Simulation summary

Compound & System & Method & Remark & ΔE_ads for the molecularly adsorbed state (negative = stable) [eV] \\
\hline
pristine Ru(0001) & dicobalt hexacarbonyl tert-butylacetylene adsorbed, A = 1.01 nm² per cell & RPBE//r²SCAN+rVV10 & not checked against measurements; the adsorbed molecule has a nearly broken bond & -2.49 \\
amorphous SiO2 with 4.1 OH per nm² & (2,4-dimethylpentadienyl)(ethylcyclopentadienyl)ruthenium adsorbed on a full inhibitor layer of trimethoxy(propyl)silane (bound by Si(nPr)(OMe)3 + H* → SiC5H13O2* + CH4O; 2.8 per nm²), 1.45 nm² cell & r²SCAN+rVV10 & not checked against measurements; one patch of a glass that a learned potential made; the slab has a lower form & -0.64 \\
amorphous Al2O3 with 7.2 OH per nm² & WCl5 adsorbed, 1.11 nm² cell & optB88-vdW//r²SCAN+rVV10 & not checked against measurements; includes a surface proton's move; one patch of a glass that a learned potential made; the adsorbed molecule has a nearly broken bond; the slab has a lower form & -2.13 \\
TiN (100), bare & bis(ethylcyclopentadienyl)ruthenium adsorbed on a full inhibitor layer of hexanethiol (bound by HexSH → C6H13S* + ½ H2; 5.6 per nm²), less one molecule per cell,, A = 1.78 nm² per cell & optB88-vdW//r²SCAN+rVV10 & not checked against measurements & -0.89 \\
bare W(110) & (tert-butylimido)tris(dimethylamido)tantalum adsorbed on a full inhibitor layer of (dimethylamino)trimethylsilane (bound by SiMe3(NMe2) → SiC5H14N* + ½ H2; 2.0 per nm²), 1.48 nm² cell & r²SCAN+rVV10 & not checked against measurements & -0.74 \\
a-HfO2 with an OH site density of 6.7 sites/nm² & bis(ethylcyclopentadienyl)ruthenium adsorbed on a full inhibitor layer of butylphosphonic acid (bound by BuPO3H2 + OH* → PC4H10O3* + H2O; 3.3 per nm²), less one molecule per cell,, A = 1.19 nm² per cell & ωB97M-V//r²SCAN+rVV10 & not checked against measurements; one patch of a glass that a learned potential made & -1.40 \\
bare Cu(111) & methoxo(methyl)bis(methylcyclopentadienyl)hafnium adsorbed on a full inhibitor layer of aniline (bound by aniline → C6H6N* + ½ H2; 5.4 per nm²), less one molecule per cell,, 1.48 nm² cell & optB88-vdW//r²SCAN+rVV10 & not checked against measurements & -0.84 \\
amorphous MoO3 with 4.1 × 10¹⁴ OH/cm² (model of Mo native oxide) & MoF6 adsorbed, A = 1.46 nm² per cell & HSE06-D3(BJ)//r²SCAN+rVV10 & not checked against measurements; one patch of a glass that a learned potential made & -0.03 \\
Si0.5Ge0.5(100)-(2×1) with the dangling bond of each dimer atom saturated by one Cl & SiHCl3 adsorbed, A = 1.22 nm² per cell & ωB97M-V//r²SCAN+rVV10 & not checked against measurements; one random arrangement of the alloy & -0.32 \\
pristine Mo(110) & Mo(C6H6)2 adsorbed on a full inhibitor layer of butanethiol (bound by BuSH → C4H9S* + ½ H2; 5.9 per nm²), A = 1.54 nm² per cell & optB88-vdW//r²SCAN+rVV10 & not checked against measurements; a structure isn't fully relaxed & -0.39 \\
Cu2O(100) with 5.6 bridging OH per 100 Å² (model for the native oxide on copper) & acetic acid adsorbed, A = 1.43 nm² per cell & HSE06-D3(BJ)//r²SCAN+rVV10 & not checked against measurements & -0.89 \\
a-Ta2O5 with an OH site density of 4.7 sites/nm² & bis(cyclopentadienyl)dimethylhafnium adsorbed, A = 1.27 nm² per cell & HSE06-D3(BJ)//r²SCAN+rVV10 & not checked against measurements; one patch of a glass that a learned potential made; the slab has a lower form & -1.58 \\
amorphous Si3N4 with 4.3 NH2 and 4.3 NH per 100 Å² of surface & Mo(CO)6 adsorbed on a full inhibitor layer of benzotriazole (bound by benzotriazole + NH2* → C6H4N3* + NH3; 3.4 per nm²), A = 1.16 nm² per cell & HSE06-D3(BJ)//r²SCAN+rVV10 & not checked against measurements; one patch of a glass that a learned potential made; the slab has a lower form & -0.70 \\
amorphous WO3 with 4.1 OH/nm² (model of the native oxide on W) & tetrakis(dimethylamido)hafnium adsorbed on a full inhibitor layer of acetic acid (bound by AcOH + OH* → C2H3O2* + H2O; 3.4 per nm²), A = 1.46 nm² per cell & HSE06-D3(BJ)//r²SCAN+rVV10 & not checked against measurements; its electronic state is in doubt; may be too low, as electrons probably enter the slab's coarsely sampled conduction band; one patch of a glass that a learned potential made & -1.32 \\
a-TiO2 with an OH site density of 4.1 sites/nm² & tetrakis(dimethylamido)hafnium adsorbed on a full inhibitor layer of ethanol (bound by EtOH + OH* → C2H5O* + H2O; 4.1 per nm²), less one molecule per cell,, A = 1.46 nm² per cell & r²SCAN+rVV10 & not checked against measurements; one patch of a glass that a learned potential made & -1.78 \\
hydroxylated (0001) surface of wurtzite ZnO with 5.6 bridging OH groups per nm² & butanethiol adsorbed, A = 1.08 nm² per cell & r²SCAN+rVV10 & not checked against measurements; includes a rearrangement of the surface; the polar slab has an unscreened field & -0.95 \\